Calculated properties

At the HSE level, PdTeBrCl (space group P-1) shows a theoretical least direct gap of 1.73 eV, a theoretical band gap with spin-orbit coupling of 1.44 eV and a theoretical least direct gap with spin-orbit coupling of 1.68 eV.

According to r²SCAN, EuIrSn2 (space group Cmcm) has a states at the Fermi level per eV per atom of its element (Eu 5d) of 0.33, a states at the Fermi level per eV per atom of its element (Eu 4f) of 0.83, a states at the Fermi level per eV per atom of its element (Ir 5d) of 0.37, a states at the Fermi level per eV per atom of its element (Sn 5s) of 0.040 and a states at the Fermi level per eV per atom of its element (Sn 5p) of 0.23.

According to r2SCAN+rVV10, Ba2InBiO (space group P2_1/m) has a distance to the next valence band of 0.78 eV.

At the r2SCAN+rVV10 level, C13H13ClN4O7 (space group P-1) shows a nearest neighbours (O–Cl) of 1.44 Å.